{"compound": "corundum (Al2O3)", "system": "Ir replacing Al, charge +3, spin 3/2, about C3 symmetry, nucleus: Al with 6 O at 1.78 to 2.12 Å, 2.92 Å from the atom with the most spin, mean of 3 alike", "method": "HSE06 hybrid DFT", "remark": "the isotropic part lacks core polarization", "isotropic hyperfine parameter a for ²⁷Al [MHz]": 2.08, "axial part b of the aluminum-27 hyperfine interaction (A∥ = A_iso + 2b) [MHz]": 0.94}
{"compound": "w-AlN", "system": "Y-vacancy pair (Y_Al–V_N), charge -1, spin 1, about Cs symmetry, nucleus: Al with 3 N at 1.90 to 1.95 Å, 2.91 Å from the atom with the most spin, mean of 2 alike", "method": "PBEsol on HSE06 geometries", "remark": "the ground state is unsure; the isotropic part lacks core polarization", "isotropic hyperfine parameter a for ²⁷Al [MHz]": 146, "axial part b of the aluminum-27 hyperfine interaction (A∥ = A_iso + 2b) [MHz]": 8.27}